DFT results

| compound | symmetry | method | formation enthalpy [eV/atom] |
|---|---|---|---|
| Ti4TeS3 | P-6m2 | DFT (PBE) | -1.18 |